First-principles data

VHf<sub>2</sub>Si<sub>2</sub>Ge in #65 was studied in hybrid DFT (HSE06), where its calculated energy gap equals 0.0 eV.

Within DFT (PBEsol), a (010) slab of AlNiCa (≈8-Å-thick layer with the outermost Ni substituted by Co, indices in the ordered crystal's lattice basis) is found to have a calculated energy gap of 0.0 eV.

Sn<sub>2</sub>BaRb<sub>2</sub>Se<sub>4</sub> in #12 was studied in hybrid DFT (HSE06), where its calculated energy gap equals 1.2 eV.

LiPoSeS in #22 was studied in TM, where its calculated energy gap equals 0.0 eV.